formula & symmetry & theory & work function [eV] \\
\hline
(001)-oriented Al3Os2 surface & I4/mmm, no. 139 & r²SCAN & 3.2 \\